Calculations on bismuth incorporated on the zirconium sublattice (BiZr) in monoclinic ZrO<sub>2</sub> (net spin 0 μB at charge +1 and 1 μB at charge 0) with HSE06 hybrid DFT (remark: one charge is never the lowest (negative U); such values missed their lab check) yield a photoluminescence linewidth at 0 K for recombination of a conduction-band electron with the defect in charge state +1 of 0.64 eV. Calculations on S on O's site next to a vacancy of O in monoclinic HfO2 (space group P21/c) (on the O site with 3 Hf neighbours at a mean 2.08 Å and the O site with 3 Hf neighbours at a mean 2.08 Å, net spin 1 μB at charge +1 and 0 μB at charge 0, in a metastable form at charge 0) with r2SCAN meta-GGA (remark: the host also self-traps holes; such values missed their lab check) yield an emission FWHM at 0 K for hole capture in charge state 0 of 0.45 eV. Calculations on bismuth incorporated on the gallium sublattice (BiGa) in beta-Ga<sub>2</sub>O<sub>3</sub> (on the Ga site with 6 O neighbours at a mean 2.00 Å, net spin 0 μB at charge +2 and 1 μB at charge +1) with DD-r2SCAN (remark: the host also self-traps holes; such values missed their lab check) yield an emission FWHM at 0 K for hole capture in charge state +1 of 0.58 eV. Calculations on the zinc–vacancy complex (ZnGa–VAs) in GaAs (net spin 0 μB at charge 0 and 1 μB at charge -1, in a metastable form at charge 0) with DD-r2SCAN (remark: one charge is never the lowest (negative U); such values missed their lab check) yield an emission FWHM at 0 K for hole capture in charge state -1 of 0.13 eV.